DFT results

formula, space group, case, functional, remark, result
beta-GaAlO3, -, Ga 2p3/2 core-level photoemission, HSE06, -, EB referred to the valence-band maximum (VBM) 1112.22 eV
Sr2Cu2ZnO2S2, I4/mmm, holes, r²SCAN with spin–orbit coupling, -, absolute Seebeck coefficient S(T = 900 K) at doping level N = 1e+18 cm⁻³ 643 uV/K; absolute Seebeck coefficient S(T = 900 K) at doping level N = 1e+19 cm⁻³ 446 uV/K; absolute Seebeck coefficient S(T = 900 K) at doping level N = 1e+20 cm⁻³ 253 uV/K; absolute Seebeck coefficient S(T = 900 K) at doping level N = 1e+21 cm⁻³ 118 uV/K
MgGaVO4, P4122, at 300 K, r²SCAN+U, -, frequency at which the normalised accumulated lattice thermal conductivity for 100 nm crystallites reaches 50% 118 1/cm; frequency at which the normalised accumulated lattice thermal conductivity for 100 nm crystallites reaches 90% 257 1/cm
rutile MnF2, P42/mnm, at 300 K, r²SCAN+U, -, median phonon mean free path for heat conduction 11 nm; median vg (heat carriers) 2.7 km s⁻¹; median phonon lifetime (heat-carrying modes) 3.8 ps
As4 Cu2 Mg2 Sr3, P-3m1, -, r2SCAN, -, maximum polar-mode LO frequency ωLO 302 1/cm
Au1 La1 Sb1, P6_3/mmc, -, r²SCAN+rVV10, -, mean coefficient of linear thermal expansion at 1000 K 13.0 ppm/K
La4 Li1 Ni1 O8, Cmmm, -, r²SCAN+U, -, E_form -3.16 eV/atom
Ga1 In1 O2, R-3m, -, r2SCAN, -, theoretical energy gap 0.00 eV
In1 Mg2 O6 W1, P1, -, r²SCAN+U and HSE06, signs depend on the cell's orientation, piezoelectric matrix element d11 (strain-charge form) 0.0 pC/N; piezoelectric matrix element d12 (strain-charge form) 1.7 pC/N; piezoelectric matrix element d13 (strain-charge form) 0.0 pC/N; piezoelectric matrix element d14 (strain-charge form) -0.6 pC/N; piezoelectric matrix element d15 (strain-charge form) 6.8 pC/N; piezoelectric matrix element d16 (strain-charge form) -4.8 pC/N
As1 Lu1 Se1, Pnma, -, r²SCAN with spin–orbit coupling, "The undoped crystal's own electrons and holes change the coefficient by 10 μV/K or more up to 10¹⁹ per cm³ at 300 K, up to 10²⁰ at 600 K and up to 10²⁰ at 900 K, and the second set's often at heavier doping and lower temperature too. Those values, of which some even have their sign reversed, hang on the gap, and on giving electrons and holes the same relaxation time. r2SCAN usually makes a gap too narrow", c-axis electrical conductivity per relaxation time σ/τ of the undoped material at room temperature 2.4 ×10¹⁸ per Ω m s; c-axis electrical conductivity per relaxation time σ/τ of the undoped material at 600 K 8.7 ×10¹⁸ per Ω m s; c-axis electrical conductivity per relaxation time σ/τ of the undoped material at 900 K 19 ×10¹⁸ per Ω m s
Cu2ZnHfS4, I-42m, -, r2SCAN, signs depend on the cell's orientation, piezoelectric matrix element d14 (strain-charge form) 2.9 pC/N; piezoelectric matrix element d36 (strain-charge form) 3.8 pC/N
Mo1 Se8 W3, P-6m2, 600 K, r²SCAN+rVV10, -, third-order anharmonic force in classically sampled thermal configurations as a percent of the harmonic force 17; percentage share of four-phonon interactions in the scattering of heat-conducting phonons 4; percentage contribution of tunneling to thermal conductivity 0.00